DFT results

crystal, symmetry, method, total energy with respect to the Ima2 structure [meV per atom]
quartz (SiO2), #154, PET-OMat-S (machine-learned potential), -0.720